We ran r2SCAN meta-GGA on AgPt3 [I4/mmm, No. 139] and found that its calculated band gap is 0.00 eV. When ordered Sn0.125Ge0.125Si0.75 [P-42m, No. 111] is calculated with r2SCANh, the calculated band gap is 0.74 eV. When Zr4N3 [R-3m, No. 166] is calculated with DFT (PBEsol), the calculated band gap is 0.00 eV. We ran optB88-vdW on Nb4Rh4Sn3Sb [P-43m] (on the lattice of Nb4Rh4Bi3Sb) and found that its calculated band gap is 0.00 eV. We ran HSE06+D3(BJ) on Zn3Sb6SeS2 [Cm, No. 8] and found that its calculated band gap is 0.62 eV. We ran HSE06 hybrid DFT on NbAlCo4 [F-43m] and found that its calculated band gap is 0.00 eV. We ran HISS+SOC on TiWSiGe3 [Cm, No. 8] and found that its calculated band gap is 0.00 eV. We ran r2SCANh on Hg4BeSe5 [I-4, No. 82] and found that its calculated band gap is 0.62 eV. When CdCuAgGeS4 [I-4, No. 82] (same cell size and shape as AgCuCdSiS4) is calculated with HISS+SOC, the calculated band gap is 2.11 eV. When In2Sr2O5 [I-42m, No. 121] (same cell size and shape as Ba2In2O5) is calculated with HSE06 hybrid DFT, the calculated band gap is 2.85 eV. In experiments on unstrained MnB2 (P6/mmm), the band gap is 0 eV (a metal, no gap). When AlB2-type MnB2 [P6/mmm, No. 191] (+1.5% strain along the [1-100] axis, no transverse cell relaxation) is calculated with HSE06 hybrid DFT, the calculated band gap is 0.00 eV. We ran r2SCAN+rVV10 on MgCd3S3Te [R3m, No. 160] and found that its calculated band gap is 1.50 eV.